First-principles data

cubic LiAl5S8 in #216
functional: AM05
Poisson's ratio (Voigt–Reuss–Hill average): 0.283
polycrystalline longitudinal sound velocity: 7.036 km s⁻¹
transverse elastic wave velocity in the polycrystal: 3.871 km s⁻¹
θ_D from elastic constants: 490.1 K

trigonal ordered WS1.5Se0.5 in #156, +3% strain applied along the [11-20] axis
functional: DFT (LDA)
volume per atom: 18.0 Å^3/atom